Simulation summary

orthorhombic NiYO3 perovskite(001) slab, 7.7 Å film by HSE06 -> net magnetic moment μ 0.20 μB per atom